We ran r2SCAN+U+rVV10 on V₂O₃F₃ (Cm) and found that its stiffness coefficient c46 is -1.7 GPa.

We ran DFT-r2SCAN on Sc6AsP2Se3 (C2/m) and found that its stiffness coefficient c11 is 195 GPa, its stiffness coefficient c12 is 36.2 GPa, its stiffness coefficient c13 is 40.7 GPa, its stiffness coefficient c22 is 173 GPa, its stiffness coefficient c23 is 68.4 GPa and its stiffness coefficient c33 is 166 GPa.

When AlBaGe (P6₃/mmc) is calculated with DFT-r2SCAN, the stiffness coefficient c11 is 112 GPa, the stiffness coefficient c12 is 29.0 GPa, the stiffness coefficient c13 is 20.9 GPa, the stiffness coefficient c33 is 76.9 GPa and the stiffness coefficient c44 is 36.3 GPa.

When AgScSnSe3 (Cmcm) is calculated with DFT-r2SCAN, the stiffness coefficient c11 is 74.6 GPa, the stiffness coefficient c12 is 20.1 GPa, the stiffness coefficient c13 is 29.3 GPa, the stiffness coefficient c22 is 38.9 GPa, the stiffness coefficient c23 is 30.7 GPa and the stiffness coefficient c33 is 148 GPa.

When CaAg2S2 (P-3m1) is calculated with DFT-r2SCAN, the stiffness coefficient c11 is 105 GPa, the stiffness coefficient c12 is 50.1 GPa, the stiffness coefficient c13 is 46.3 GPa, the stiffness coefficient c33 is 98.8 GPa, the stiffness coefficient c44 is 32.2 GPa and the stiffness coefficient c14 is 6.3 GPa.

When Ir₂La₃Si₄ (C2/m) is calculated with DFT-r2SCAN, the stiffness coefficient c44 is 39.0 GPa, the stiffness coefficient c55 is 68.3 GPa, the stiffness coefficient c66 is 43.7 GPa, the stiffness coefficient c15 is -18.3 GPa, the stiffness coefficient c25 is -10.8 GPa and the stiffness coefficient c35 is -24.6 GPa.

We ran DFT-r2SCAN on BeP2 (P21/c) and found that its stiffness coefficient c46 is 4.4 GPa.

When AuTiB (Cmcm) is calculated with DFT-r2SCAN, the stiffness coefficient c11 is 283 GPa, the stiffness coefficient c12 is 162 GPa, the stiffness coefficient c13 is 141 GPa, the stiffness coefficient c22 is 263 GPa, the stiffness coefficient c23 is 143 GPa and the stiffness coefficient c33 is 362 GPa.

When Pt₆Y₂Si (R3̄m) is calculated with DFT-r2SCAN, the stiffness coefficient c11 is 292 GPa, the stiffness coefficient c12 is 122 GPa, the stiffness coefficient c13 is 142 GPa, the stiffness coefficient c33 is 254 GPa, the stiffness coefficient c44 is 49.7 GPa and the stiffness coefficient c14 is 2.9 GPa.

We ran r2SCAN+rVV10 on C₁₈H₂₀N₄ (P1̄) and found that its stiffness coefficient c44 is 6.2 GPa, its stiffness coefficient c55 is 10.9 GPa, its stiffness coefficient c66 is 6.7 GPa, its stiffness coefficient c14 is 0.4 GPa, its stiffness coefficient c15 is 4.1 GPa and its stiffness coefficient c16 is 0.5 GPa.

We ran r2SCAN+rVV10 on ordered Mg₀.₅Cd₀.₅Se (Cm) and found that its stiffness coefficient c11 is 82.2 GPa, its stiffness coefficient c12 is 34.8 GPa, its stiffness coefficient c13 is 39.5 GPa, its stiffness coefficient c22 is 78.7 GPa, its stiffness coefficient c23 is 43.9 GPa and its stiffness coefficient c33 is 72.0 GPa.

When CaC₁₈ (P6̄2m) is calculated with r2SCAN+rVV10, the stiffness coefficient c11 is 956 GPa, the stiffness coefficient c12 is 133 GPa, the stiffness coefficient c13 is 8.2 GPa, the stiffness coefficient c33 is 58.4 GPa and the stiffness coefficient c44 is 1.8 GPa.